Computed values

With MACE-MPA-0 (machine-learned potential), we obtain for rhombohedral Mg2Pd3In [R-3m] (remark: without LO-TO splitting) a maximum zone-center phonon frequency (no LO-TO splitting) of 278 1/cm.
Calculations on orthorhombic Li2HgSiSe2Te2 [Fmm2] (+2.4% [010]/[100] shear strain) with PBEsol yield a lowest optical-branch frequency at the BZ center (negative for an imaginary mode) of 25.08 1/cm.
Calculations on In2GaAlAs4 [P3m1] with HSE06 (remark: without LO-TO splitting) yield a maximum zone-center phonon frequency (no LO-TO splitting) of 363 1/cm.
With PBEsol+D3, we obtain for monoclinic AsPTe3 [P2/m] (remark: doubtful: the cell and its end members may not have kept one structure) an energy relative to the composition-weighted average of As2Te3 and P2Te3 in their R-3m forms of 7.538 meV atom⁻¹.
Calculations on orthorhombic HfCoCuAl [Pmm2] with SOGGA yield an average volume per atom of 14.0 A^3/atom.
With r2SCAN+D3(BJ), we obtain for monoclinic GaSCl [P2_1/m] an average volume per atom of 24.1 A^3/atom.
With optB86b-vdW, we obtain for Y2ScInN4 [P4/mmm] (+1.5% biaxial strain in the (001) plane) an average volume per atom of 13.7 A^3/atom.
With MACE-MPA-0 (machine-learned potential), we obtain for Ti2PtPdSi2 [Pmn21] (remark: without LO-TO splitting) a maximum zone-center phonon frequency (no LO-TO splitting) of 374 1/cm.
With HSE06, we obtain for Ta2Zr2GeSi [P4mm] (on the lattice of Ta2V2GeSi) a computed bandgap of 0.00 eV.
With optPBE-vdW, we obtain for Hf2S [P63/mmc] (+1.2% uniaxial strain along [11-20]) an average volume per atom of 19.8 A^3/atom.
With HSE06, we obtain for tetragonal BaZnCd3 [I4mm] a lowest optical-branch frequency at the BZ center (negative for an imaginary mode) of 56.42 1/cm.
With r²SCAN, we obtain for trigonal ordered Ta0.5Nb0.5Mo2 [P-3m1] a DOS near E_F (about ±0.2 eV) of 0.482 states/eV per atom, an unscreened plasma energy averaged over polarisation directions of 7.558 eV, an in-plane Drude plasma frequency of 7.554 eV, an ω_p ∥ c of 7.567 eV, an orientation-averaged ρλ product of 7.591 10⁻¹⁶ Ω m² and a bulk resistivity × MFP, basal plane of 7.726 10⁻¹⁶ Ω m².